Calculated properties

clean ruthenium (0001) surface, reaction Hf(NMe2)4 → Hf(NMe2)3* + NMe2* (Hf(NMe2)4 = tetrakis(dimethylamido)hafnium) at a full inhibitor layer of N,N-dimethylaniline (bound by PhNMe2 → C8H10N* + ½ H2; 1.9 per nm²), 1.57 nm² cell / optB88-vdW//r2SCAN+rVV10 (remark: not checked against measurements; the inhibitors move aside, over an unknown barrier) / ΔE$_{rxn}$ (separated reactants → adsorbed products): 0.36 eV
surface reaction ZnF(ads) → Zn(ads) + F(ads) on Ir(111) / rev-vdW-DF2 (remark: this method puts whole depositions too far uphill) / reaction energy for separately adsorbed reactants and products: 0.74 eV